First-principles data

- Fe₈Ni (I4/mmm), (301) surface: r²SCAN specific surface energy 2.49 J/m^2
- La3Au3Bi4 (I-43d), (310) surface: r²SCAN specific surface energy 0.85 J/m^2
- Mg6Al7 (R-3m), (0001) surface: r²SCAN specific surface energy 0.76 J/m^2
- GaAl₄Sb₅ (I4̄), (101) surface: r2SCAN+rVV10 specific surface energy 0.82 J/m^2
- La₂CoSb₄ (P4̄m2), (102) surface: r²SCAN specific surface energy 0.79 J/m^2
- LaRh₃P (I4mm), (101) surface: r²SCAN specific surface energy 1.58 J/m^2
- Cr₃Si (Pm3̄n), (110) surface: r²SCAN specific surface energy 2.57 J/m^2
- TaMn₃ (P3m1), (101̄1) surface: r²SCAN specific surface energy 2.46 J/m^2
- YIr₂Ga₂ (P4/nmm), (103) surface: r²SCAN specific surface energy 1.53 J/m^2
- Mg6NiTe2 (P-62m), (10-10) surface: r2SCAN+rVV10 specific surface energy 0.41 J/m^2
- CsGaS₃ (P2₁/c), (120) surface: r²SCAN specific surface energy 0.17 J/m^2
- HoCd₃Pb (Cmmm), (151) surface: r²SCAN specific surface energy 0.70 J/m^2
- Nb₅Si₃B (P6₃/mcm), (112̄2) surface: r²SCAN specific surface energy 2.46 J/m^2
- RbCrV₂O₇ (P2/c), (100) surface: r2SCAN+U specific surface energy 0.29 J/m^2
- CsCl-type HfCo, (210) surface: r²SCAN specific surface energy 2.52 J/m^2
- LiScGeO₄ (Pnma), (010) surface: r2SCAN+U (remark: may be polar) specific surface energy 1.41 J/m^2
- Li6Mg (R-3), (21-31) surface: r²SCAN specific surface energy 0.56 J/m^2
- Ga₄GeBi₂Te (I4̄2m), (102) surface: r2SCAN+rVV10 specific surface energy 0.60 J/m^2
- wurtz-stannite Ag₂CdSiS₄, (230) surface: r2SCAN+rVV10 (remark: perhaps lowered by a distortion) specific surface energy 0.43 J/m^2
- LiZn3Ga (Cmcm), (150) surface: r²SCAN specific surface energy 0.83 J/m^2
- HoOF (R-3m), (0001) surface: r²SCAN specific surface energy 0.55 J/m^2
- HfWSi (Pnma), (001) surface: r2SCAN+rVV10 specific surface energy 2.95 J/m^2
- Fe₃Ge₂ (R3̄m), (0001) surface: r²SCAN specific surface energy 1.40 J/m^2
- Al2Ti5N3 (R-3m), (01-18) surface: r²SCAN specific surface energy 2.06 J/m^2